First-principles data

The reaction O-H* + InCl3 → O-InCl2* + HCl (first ligand exchange) on hydroxylated wurtzite-phase ZnO(0001) surface, with 5.6 bridging OH per nm² (1.08 nm² cell) was studied in HSE06-D3(BJ)//r2SCAN+rVV10 (remark: not checked against measurements; includes a rearrangement of the surface; the polar slab has an unscreened field), where its adsorption energy E_ads of the reactant (negative = exothermic) equals -3.15 eV.

Within rev-vdW-DF2//r2SCAN+rVV10, the reaction O-H* + Al2Me6 → O-Al2Me5* + CH4 (first ligand exchange) on hydroxylated α-Al2O3(0001) slab carrying 15.3 bridging OH groups per square nanometre (1.37 nm² cell) (remark: not checked against measurements; a bond of the adsorbed molecule has already changed; that state lies past the path's highest saddle) is found to have an adsorption energy E_ads of the reactant (negative = exothermic) of -1.21 eV.

Within rev-vdW-DF2//r2SCAN+rVV10, the reaction H2(g) + Cl* → H* + HCl(g) (exchange with a surface group; the molecule's H atom bonds to the surface group's Cl atom, and the rest of the molecule stays on the surface) at a surface Al atom on otherwise clean AlSb(110) (a neighbouring Sb bears H, 1.61 nm² cell) (remark: not checked against measurements; that state lies past the path's highest saddle) is found to have an E_ads before reaction (negative = bound) of -0.07 eV.

The reaction MoF6 → MoF5* + F* (dissociative adsorption) on m-HfO2(-111) (clean) (1.31 nm² cell) was studied in r2SCAN+rVV10 (remark: not checked against measurements), where its E_ads before reaction (negative = bound) equals -2.73 eV.

Within rev-vdW-DF2//r2SCAN+rVV10, the etch step (*CH2)SiF(CH3)2 + HF(g) → *CH3 + SiF2(CH3)2(g) (HF breaking the last Si-C back bond) on single-silanol-terminated (101) surface of α-cristobalite SiO2 with a hydroxyl density of 4.9 nm⁻² (1.63 nm² cell) (remark: not checked against measurements) is found to have an adsorption energy E_ads before reaction (negative = exothermic) of -0.34 eV, an E(separated products) − E(separated reactants) of -1.10 eV, a ΔE_rxn from isolated reactants to adsorbed products (before desorption) of -1.46 eV and a desorption energy of the gas-phase product of 0.36 eV.

The reaction H2O(g) → OH* + H* (dissociative adsorption) at two neighbouring top atoms (bare C and bare C) on 4H-SiC (000-1) surface with the remaining sites H-covered (0.98 nm² cell) was studied in r2SCAN+rVV10 (remark: not checked against measurements), where its E_ads before reaction (negative = bound) equals -0.32 eV and its reaction energy ΔE, separated reactants → product equals -2.70 eV.

Within rev-vdW-DF2//r2SCAN+rVV10, the reaction OH* + MeOH → OMe* + H2O (surface group's replacement) on hydroxylated rutile SnO2(110) with 4.7 terminal OH and 4.7 bridging OH per nm² (1.29 nm² cell) (remark: not checked against measurements; sensitive to the slab's thickness) is found to have an E_ads before reaction (negative = bound) of -0.65 eV and an energy of reaction between isolated reactants and isolated products of -0.01 eV.

The etch step (*N)2(*NH)SiH + HF(g) → (*N)2(*NH)SiF + H2(g) (HF replacing H) on β-Si3N4(0001) with 6.0 Si-H and 6.0 NH per nm² (1.50 nm² cell) was studied in HSE06-D3(BJ)//r2SCAN+rVV10 with a CCSD(T) cluster correction (remark: not checked against measurements), where its adsorption energy E_ads before reaction (negative = exothermic) equals -0.43 eV, its E(separated products) − E(separated reactants) equals -1.52 eV, its ΔE_rxn from isolated reactants to adsorbed products (before desorption) equals -1.60 eV and its desorption energy of the gas-phase product equals 0.08 eV.

Within ωB97M-V//r2SCAN+rVV10, the ligand transfer F* + SnCl2 → Cl* + SnFCl, which hands Cl to a top Li atom (originally bonded to 5 F) on LiF (100) (1.18 nm² cell) (remark: not checked against measurements) is found to have an E_ads before reaction (negative = bound) of -0.99 eV and a reaction energy from the separated reactants to the separated products, in the surface's lowest form found of 0.50 eV.

Within HSE06-D3(BJ)//r2SCAN+rVV10, the etch step (*Si)GeCl3 + H(g) → *Si• + GeHCl3(g) (H• breaking the last Ge-Si back bond, from the Ge side; once the site has reacted with 2 Cl2) on Si0.5Ge0.5(100)-(2×1):Cl (one Cl per dimer atom) (at a site with one Ge that starts bonded to Cl at 2.18, Cl at 2.18, Cl at 2.20, Cl at 2.77 and Si at 2.53 Å, whose 2.53 Å bond breaks, 1.22 nm² cell) (remark: not checked against measurements; includes the strain of a crowded layer; one random arrangement of the alloy) is found to have an adsorption energy E_ads before reaction (negative = exothermic) of -0.02 eV and a reaction energy ΔE at the most favourable site found (isolated reactants to isolated products) of -3.11 eV.

The etch step (*Si)SiI3 + HI(g) → *SiH + SiI4(g) (HI breaking the last Si-Si back bond; once the site has reacted with 2 HI) on Si(111), with one H on each top Si atom (1.15 nm² cell) was studied in r2SCAN+rVV10 (remark: not checked against measurements), where its adsorption energy E_ads before reaction (negative = exothermic) equals -0.24 eV and its reaction energy ΔE at the most favourable site found (isolated reactants to isolated products) equals -1.30 eV.

Within r2SCAN+rVV10, the reaction GeH4(g) → GeH3* + H* (dissociative adsorption; GeH3 goes to the Al atom and H to the As atom) at two bonded surface atoms (bare Al and bare As) on clean (110)-oriented AlAs surface (1.36 nm² cell) (remark: not checked against measurements) is found to have an adsorption energy E_ads of the reactant (negative = exothermic) of -0.46 eV, a product energy relative to the isolated reactants of -0.02 eV and a reaction energy from the separated reactants to the product, at the best site found of -0.83 eV.